r2SCAN meta-GGA run on BaCaAl4Se4Te4 (C222) finished: lattice constant a = 6.514 angstrom, lattice parameter b = 11.66 angstrom, cell parameter along the c axis = 11.46 angstrom, density = 4.241 g/cm³, nearest-neighbor distance averaged over all atoms = 2.601 angstrom
r2SCAN+rVV10 run on ordered HgSnSe1.5Te0.5 (#38) finished: electronic DOS in a window of about ±0.2 eV centered on the Fermi energy = 0.340 states/eV per atom
revTPSS run on Ti3C2N (Immm), at 6 GPa finished: calculated band gap E_g = 0.0 eV
r2SCAN+D3(BJ)-ATM run on Al5GaN5As (#1), ε_biax = +2.4% in the (001) plane (remark: doubtful) finished: directionally averaged hole effective mass (harmonic mean) = 0.737 m_e